{"compound": "YNp₂O₆", "space_group": "P1̄, triclinic", "method": "r2SCAN+U", "formation energy [eV/atom]": -3.62}
{"compound": "MgPtZn₂", "space_group": "Pnma, orthorhombic", "method": "r2SCAN", "formation energy [eV/atom]": -0.53}
{"compound": "Pt₆Zn₅In", "space_group": "Immm, orthorhombic", "method": "r2SCAN", "formation energy [eV/atom]": -0.60}
{"compound": "Pd5AuIn4", "space_group": "P4/mmm", "method": "r2SCAN", "formation energy [eV/atom]": -0.51}
{"compound": "Pt₈Ga", "space_group": "I4/mmm, tetragonal", "method": "r2SCAN", "formation energy [eV/atom]": -0.20}
{"compound": "Pd8PtAl2", "space_group": "C2/m", "method": "r2SCAN", "formation energy [eV/atom]": -0.48}
{"compound": "Hf₂RhGa₂", "space_group": "C2/m, monoclinic", "method": "r2SCAN", "formation energy [eV/atom]": -0.70}
{"compound": "RbCoOs₂O₈", "space_group": "C2/m, monoclinic", "method": "r2SCAN+U", "formation energy [eV/atom]": -1.27}
{"compound": "Cs2Pu(PO4)2", "space_group": "P-3m1", "method": "r2SCAN+U", "formation energy [eV/atom]": -2.81}
{"compound": "La₆Zn₇", "space_group": "R3̄m, rhombohedral", "method": "r2SCAN", "formation energy [eV/atom]": -0.25}
{"compound": "EuSe2O5", "space_group": "P-1", "method": "r2SCAN", "formation energy [eV/atom]": -1.59}
{"compound": "Sc₃Pd₂CuAl₃", "space_group": "P6̄2m, hexagonal", "method": "r2SCAN", "formation energy [eV/atom]": -0.76}
{"compound": "Ni₅AgGa₄", "space_group": "P4/mmm, tetragonal", "method": "r2SCAN", "formation energy [eV/atom]": -0.27}
{"compound": "C₁₀H₂₀O₂Si", "space_group": "P1̄, triclinic", "method": "r2SCAN+rVV10", "formation energy [eV/atom]": -0.35}
{"compound": "Np(BF₄)₃", "space_group": "P6₃/m, hexagonal", "method": "r2SCAN+U", "formation energy [eV/atom]": -3.36}
{"compound": "PbFe2(P2O7)2", "space_group": "P-1", "method": "r2SCAN+U", "formation energy [eV/atom]": -2.26}
{"compound": "Na₂LiInBr₄", "space_group": "Cmcm, orthorhombic", "method": "r2SCAN+rVV10", "formation energy [eV/atom]": -1.48}
{"compound": "AlVF₅", "space_group": "Immm, orthorhombic", "method": "r2SCAN+U", "formation energy [eV/atom]": -3.47}
{"compound": "Sr₂ZnWO₆", "space_group": "P2₁/c, monoclinic", "method": "r2SCAN", "formation energy [eV/atom]": -2.71}
{"compound": "MgCu₁₄Si", "space_group": "Amm2, orthorhombic", "method": "r2SCAN", "formation energy [eV/atom]": 0.00}
{"compound": "Sn₃AsTe₂", "space_group": "I4/mmm, tetragonal", "method": "r2SCAN+rVV10", "formation energy [eV/atom]": -0.16}
{"compound": "Co₂NiSi₂", "space_group": "Pmma, orthorhombic", "method": "r2SCAN", "formation energy [eV/atom]": -0.36}
{"compound": "YHfNi₂", "space_group": "P4/mmm, tetragonal", "method": "r2SCAN", "formation energy [eV/atom]": -0.38}
{"compound": "Rb₂SrPbCl₆", "space_group": "P2₁/c, monoclinic", "method": "r2SCAN+rVV10", "formation energy [eV/atom]": -2.22}
{"compound": "Na₂B₂O₄(OH)₄·6H₂O", "space_group": "P1̄, triclinic", "method": "r2SCAN+rVV10", "formation energy [eV/atom]": -1.31, "measured": "formation enthalpy = -1.288 eV/atom (triclinic, single crystal)"}
{"compound": "ZrPtH", "space_group": "P4/nmm, tetragonal", "method": "r2SCAN", "formation energy [eV/atom]": -0.91}
{"compound": "Y₂NiGe₃", "space_group": "P6/mmm, hexagonal", "method": "r2SCAN", "formation energy [eV/atom]": -0.82}
{"compound": "Sr₂PbI₆", "space_group": "C2/m, monoclinic", "method": "r2SCAN+rVV10", "formation energy [eV/atom]": -1.53}
{"compound": "TaW₄Mo₃", "space_group": "Pmmm, orthorhombic", "method": "r2SCAN", "formation energy [eV/atom]": -0.05}
{"compound": "CsTl₂HgCl₅", "space_group": "I4/mcm, tetragonal", "method": "r2SCAN+rVV10", "formation energy [eV/atom]": -1.37}
{"compound": "TlCeIn₂I₆", "space_group": "R3, rhombohedral", "method": "r2SCAN+U", "formation energy [eV/atom]": -1.03}
{"compound": "ZnInAlTe₂Se₂", "space_group": "P1, triclinic", "method": "r2SCAN+rVV10", "formation energy [eV/atom]": -0.67}